Computed values

Within RPBE, C diffusion along the Σ19 (331)[1-10] symmetric tilt grain boundary in fcc Cu (remark: the same calculation in r2SCAN missed its lab check) is found to have a [1-10] diffusion activation energy, migration plus any defect formation of 0.32 eV, a [11-6] diffusion activation energy, migration plus any defect formation of 1.29 eV, an activation energy in the easiest direction minus the bulk value of -0.74 eV and a lowest grain-boundary diffusion activation energy relative to bulk, including the segregation energy of -1.38 eV.
bulk diffusion of H in W was studied in r²SCAN (remark: this method missed its lab check), where its Q (formation + migration) equals 0.22 eV.
hydrogen diffusion along the CSL heterointerface of Ir(111) and Al-terminated α-phase Al2O3(0001) (3:1 lattice match, 30° rotation, strains of -1.1% and -1.1% in Al2O3) was studied in GGA-PBEsol (remark: the same calculation in r2SCAN missed its lab check; an idealized interface; the cell's two interfaces act on each other across the thin layer), where its [-101] diffusion activation energy, migration plus any defect formation equals 0.22 eV and its [1-21] diffusion activation energy, migration plus any defect formation equals 0.22 eV.
H diffusion along the coherent interface of Rh(111) with Ru(0001) (heterointerface cell of 1:1 surface cells at 0°, Ru lattice strained to fit by -0.6% and -0.6%) was studied in r²SCAN (remark: this method missed its lab check; an idealized interface), where its [-101] diffusion activation energy, migration plus any defect formation equals 0.35 eV, its [1-21] diffusion activation energy, migration plus any defect formation equals 0.35 eV, its activation energy in the easiest direction minus the bulk value equals -0.03 eV and its lowest grain-boundary diffusion activation energy relative to bulk, including the segregation energy equals -0.07 eV.
Within r²SCAN, H diffusion along the Σ7 (321)[-111] symmetric tilt grain boundary in bcc Mo (remark: this method missed its lab check) is found to have a [-111] diffusion activation energy, migration plus any defect formation of 0.18 eV, a [1-45] diffusion activation energy, migration plus any defect formation of 1.00 eV, an activation energy in the easiest direction minus the bulk value of 0.00 eV and a lowest grain-boundary diffusion activation energy relative to bulk, including the segregation energy of -0.80 eV.
sulfur grain boundary diffusion in fcc iridium at the Σ9 (221)[1-10] symmetric tilt GB was studied in GGA-PBEsol (remark: the same calculation in r2SCAN missed its lab check), where its [1-10] diffusion activation energy, migration plus any defect formation equals 0.85 eV, its [11-4] diffusion activation energy, migration plus any defect formation equals 2.89 eV, its activation energy in the easiest direction minus the bulk value equals -2.17 eV and its lowest grain-boundary diffusion activation energy relative to bulk, including the segregation energy equals -3.65 eV.
oxygen grain boundary diffusion in fcc gold at the Σ9 (114)[1-10] symmetric tilt GB was studied in RPBE (remark: the same calculation in r2SCAN missed its lab check), where its [1-10] diffusion activation energy, migration plus any defect formation equals 0.24 eV, its [22-1] diffusion activation energy, migration plus any defect formation equals 0.69 eV, its activation energy in the easiest direction minus the bulk value equals -0.32 eV and its lowest grain-boundary diffusion activation energy relative to bulk, including the segregation energy equals -0.67 eV.
O diffusion along the coincidence interface of Cu(111) with two sheets of graphene (coincidence lattice of 12:13 surface meshes, azimuthal rotation 16.1°, graphene strained by -1.5% and -1.5%) was studied in r2SCAN+rVV10 (remark: the same calculation in r2SCAN missed its lab check; an idealized interface), where its [-101] diffusion activation energy, migration plus any defect formation equals 0.39 eV, its [1-21] diffusion activation energy, migration plus any defect formation equals 0.39 eV, its activation energy in the easiest direction minus the bulk value equals -0.24 eV and its lowest grain-boundary diffusion activation energy relative to bulk, including the segregation energy equals -1.97 eV.
B diffusion along the coincidence interface of Ru(0001) with Ta-terminated WC-type TaN(0001) (16:13 lattice match, 13.9° rotation, strains of 2.2% and 2.2% in TaN) was studied in GGA-PBEsol (remark: the same calculation in r2SCAN missed its lab check; an idealized interface), where its [2-1-10] diffusion activation energy, migration plus any defect formation equals 2.76 eV, its [01-10] diffusion activation energy, migration plus any defect formation equals 2.76 eV, its activation energy in the easiest direction minus the bulk value equals 0.95 eV and its lowest grain-boundary diffusion activation energy relative to bulk, including the segregation energy equals -0.78 eV.
Within RPBE, Mo diffusion along the (10-12)[1-210] symmetric tilt grain boundary in hcp Ru (remark: the same calculation in r2SCAN missed its lab check) is found to have a [1-210] diffusion activation energy, migration plus any defect formation of 3.62 eV, a [10-1-1] diffusion activation energy, migration plus any defect formation of 3.95 eV, an activation energy in the easiest direction minus the bulk value of -1.27 eV and a lowest grain-boundary diffusion activation energy relative to bulk, including the segregation energy of -1.50 eV.
Within GGA-PBEsol, H diffusion along the coincidence interface of Cu(111) with C-terminated 3C-SiC(-1-1-1) (matched at 13:9 surface cells, rotated by 13.9°, SiC strained by -1.4% and -1.4%) (remark: the same calculation in r2SCAN missed its lab check; an idealized interface) is found to have a [-101] diffusion activation energy, migration plus any defect formation of 0.57 eV, a [1-21] diffusion activation energy, migration plus any defect formation of 0.57 eV, an activation energy in the easiest direction minus the bulk value of 0.17 eV and a lowest grain-boundary diffusion activation energy relative to bulk, including the segregation energy of -0.03 eV.
in-plane Cu diffusion at the Ir(111)/TiN(111) coincidence interface (N-terminated TiN) (16:13 lattice match, 13.9° rotation, strains of 0.8% and 0.8% in TiN) was studied in GGA-PBEsol (remark: the same calculation in r2SCAN missed its lab check; an idealized interface), where its [-101] diffusion activation energy, migration plus any defect formation equals 1.75 eV, its [1-21] diffusion activation energy, migration plus any defect formation equals 1.75 eV, its activation energy in the easiest direction minus the bulk value equals -2.61 eV and its lowest grain-boundary diffusion activation energy relative to bulk, including the segregation energy equals -3.79 eV.
Within r²SCAN, Ru diffusion along the Σ5 (310)[001] symmetric tilt grain boundary in fcc Rh (remark: this method missed its lab check; may depend on the cell's width) is found to have a [1-30] diffusion activation energy, migration plus any defect formation of 1.65 eV.
N diffusion along the coincident-site Mo(110)/Si3N4(0001) heterointerface (β-Si3N4) (15:2 lattice match, 19.5° rotation, strains of 3.6% and 1.5% in Si3N4) was studied in RPBE (remark: the same calculation in r2SCAN missed its lab check; an idealized interface), where its [-111] diffusion activation energy, migration plus any defect formation equals 2.47 eV, its [1-12] diffusion activation energy, migration plus any defect formation equals 2.17 eV, its activation energy in the easiest direction minus the bulk value equals 1.48 eV and its lowest grain-boundary diffusion activation energy relative to bulk, including the segregation energy equals -0.42 eV.
W diffusion along the coincidence interface of Ru(0001) with Ti(0001) (heterointerface cell of 16:13 surface cells at 13.9°, Ti lattice strained to fit by 2.2% and 2.2%) was studied in r²SCAN (remark: this method missed its lab check; an idealized interface; metastable, as the host can rebuild around the defect), where its [2-1-10] diffusion activation energy, migration plus any defect formation equals 3.48 eV, its [01-10] diffusion activation energy, migration plus any defect formation equals 3.48 eV, its activation energy in the easiest direction minus the bulk value equals -1.79 eV and its lowest grain-boundary diffusion activation energy relative to bulk, including the segregation energy equals -1.91 eV.
iridium diffusion along the CSL heterointerface of Rh(111) and Al-terminated α-phase Al2O3(0001) (3:1 lattice match, 30° rotation, strains of -2.2% and -2.2% in Al2O3) was studied in GGA-PBEsol (remark: the same calculation in r2SCAN missed its lab check; an idealized interface; the cell's two interfaces act on each other across the thin layer), where its [-101] diffusion activation energy, migration plus any defect formation equals 3.12 eV, its [1-21] diffusion activation energy, migration plus any defect formation equals 3.12 eV, its activation energy in the easiest direction minus the bulk value equals -1.32 eV and its lowest grain-boundary diffusion activation energy relative to bulk, including the segregation energy equals -1.36 eV.
Zr diffusion along the coincidence interface of Cu(111) with N-terminated WC-type TaN(0001) (matched at 4:3 surface cells, rotated by 30°, TaN strained by -0.6% and -0.6%) was studied in GGA-PBEsol (remark: the same calculation in r2SCAN missed its lab check; an idealized interface; may depend on the cell's width), where its [-101] diffusion activation energy, migration plus any defect formation equals 1.53 eV, its [1-21] diffusion activation energy, migration plus any defect formation equals 1.53 eV, its activation energy in the easiest direction minus the bulk value equals -0.15 eV and its lowest grain-boundary diffusion activation energy relative to bulk, including the segregation energy equals -3.15 eV.
Within RPBE+D4, H diffusion along the coincidence interface of Rh(111) with two sheets of graphene (coincidence lattice of 13:16 surface meshes, azimuthal rotation 13.9°, graphene strained by -1.6% and -1.6%) (remark: the same calculation in r2SCAN missed its lab check; an idealized interface; its electronic state is unsure; its dispersion energy is unsure) is found to have a [-101] diffusion activation energy, migration plus any defect formation of 0.22 eV, a [1-21] diffusion activation energy, migration plus any defect formation of 0.22 eV, an activation energy in the easiest direction minus the bulk value of -0.28 eV and a lowest grain-boundary diffusion activation energy relative to bulk, including the segregation energy of -0.81 eV.
Within r²SCAN, C transport along the coincidence interface of Ru(0001) with TiN(111), Ti-terminated (16:13 lattice match, 13.9° rotation, strains of 0.3% and 0.3% in TiN) (remark: this method missed its lab check; an idealized interface) is found to have a [2-1-10] diffusion activation energy, migration plus any defect formation of 2.56 eV, a [01-10] diffusion activation energy, migration plus any defect formation of 2.56 eV, an activation energy in the easiest direction minus the bulk value of 1.10 eV and a lowest grain-boundary diffusion activation energy relative to bulk, including the segregation energy of -0.92 eV.
nitrogen interfacial diffusion at the coincidence-lattice interface of Mo(110) against Ru(0001) (heterointerface cell of 15:16 surface cells at 24.7°, Ru lattice strained to fit by 3% and 0.9%) was studied in r²SCAN (remark: this method missed its lab check; an idealized interface), where its [-111] diffusion activation energy, migration plus any defect formation equals 1.32 eV, its [1-12] diffusion activation energy, migration plus any defect formation equals 1.32 eV, its activation energy in the easiest direction minus the bulk value equals 0.52 eV and its lowest grain-boundary diffusion activation energy relative to bulk, including the segregation energy equals -0.36 eV.
O diffusion along the coherent interface of W(001) with TiN(001) (1:1 lattice match, 0° rotation, strains of 5.9% and 5.9% in TiN) was studied in GGA-PBEsol (remark: the same calculation in r2SCAN missed its lab check; an idealized interface), where its [010] diffusion activation energy, migration plus any defect formation equals 0.41 eV, its [-100] diffusion activation energy, migration plus any defect formation equals 0.41 eV, its activation energy in the easiest direction minus the bulk value equals 0.21 eV and its lowest grain-boundary diffusion activation energy relative to bulk, including the segregation energy equals -1.34 eV.
Within r²SCAN, O diffusion along the coincidence interface of Ru(0001) with O-terminated α-quartz SiO2(0001) (matched at 13:4 surface cells, rotated by 13.9°, SiO2 strained by -0.9% and -0.9%) (remark: this method missed its lab check; an idealized interface; some host atoms leave their sites in the lowest form; may depend on the cell's width) is found to have a [2-1-10] diffusion activation energy, migration plus any defect formation of 2.35 eV, a [01-10] diffusion activation energy, migration plus any defect formation of 2.35 eV, an activation energy in the easiest direction minus the bulk value of 1.22 eV and a lowest grain-boundary diffusion activation energy relative to bulk, including the segregation energy of -2.20 eV.
Within GGA-PBEsol, interfacial diffusion of B at the Rh(111)/TaN(0001) coincidence interface with N-terminated WC-type TaN (16:13 lattice match, 13.9° rotation, strains of 1.5% and 1.5% in TaN) (remark: the same calculation in r2SCAN missed its lab check; an idealized interface) is found to have a [-101] diffusion activation energy, migration plus any defect formation of 1.75 eV, a [1-21] diffusion activation energy, migration plus any defect formation of 1.75 eV, an activation energy in the easiest direction minus the bulk value of -0.56 eV and a lowest grain-boundary diffusion activation energy relative to bulk, including the segregation energy of -0.84 eV.
Re diffusion along the coincidence interface of Mo(001) with TiN(001) (8:9 lattice match, 45° rotation, strains of -0.7% and -0.7% in TiN) was studied in GGA-PBEsol (remark: the same calculation in r2SCAN missed its lab check; an idealized interface), where its [010] diffusion activation energy, migration plus any defect formation equals 3.12 eV, its [-100] diffusion activation energy, migration plus any defect formation equals 3.12 eV, its activation energy in the easiest direction minus the bulk value equals -1.19 eV and its lowest grain-boundary diffusion activation energy relative to bulk, including the segregation energy equals -1.84 eV.